Simulation summary

HSE06-D3(BJ)//r2SCAN+rVV10 run on Si(100)-2×1 with the dangling bond of every dimer atom saturated by one F, etch step (*Si)CF3 + HF(g) → *SiF + CHF3(g) (HF breaking the last C-Si back bond; once the site has reacted with 2 F2; C in place of the reacting Si atom), 1.18 nm² cell (remark: not checked against measurements) finished: ΔE_ads prior to reaction (< 0 when bound) = -0.25 eV
ωB97M-V//r2SCAN+rVV10 run on H-covered In0.5Ga0.5P(001)-2×2, reaction InCH3(g) + H* → InH(CH3)* (insertion in a surface bond) at a surface P atom, one H on each dimer, 1.28 nm² cell (remark: not checked against measurements; one random arrangement of the alloy) finished: adsorption energy of the reactant before it reacts (negative values mean binding) = -0.72 eV, reaction energy from separated reactants to product = -1.18 eV